First-principles data

According to r2SCAN, a Si dangling bond with back-bonds to two Si and one O near the interface between SiO$_2$ and Si$_{0.75}$Ge$_{0.25}$(001) pseudomorphic to Si (0.7 Å into the Si0.75Ge0.25 from interface 2, total charge +1, reaction: among the atoms of Si-H + H on an anion, a step that breaks O-H and forms H-H) (remark: one path at one site in one model; a more direct path may be much lower; the H2 is bound to the site; the same calculation in HSE06 missed its lab check) has an activated-complex energy relative to an isolated uncharged dangling bond, H$_2$ in vacuum and a hole at the Si$_{0.75}$Ge$_{0.25}$ valence-band top of 0.45 eV.

At the r2SCAN level, a Si dangling bond (backed by two Si and one Ge) near the interface of HfO2/SiO2 on Si0.75Ge0.25(001) strained to Si (0.4 Å into the Si0.75Ge0.25 from interface 1, the upper (001) face of Si0.75Ge0.25 against SiO2, total charge +1, reaction: Si-H + H on an anion → bare Si + H2) (remark: one path at one site in one model; the same calculation in HSE06 missed its lab check) shows an activated-complex energy relative to an isolated uncharged dangling bond, H$_2$ in vacuum and a hole at the Si$_{0.75}$Ge$_{0.25}$ valence-band top of 1.18 eV and a final-state energy minus the summed energies of the lone neutral dangling bond, gas-phase H$_2$ and a hole at the Si$_{0.75}$Ge$_{0.25}$ valence band edge of 0.22 eV.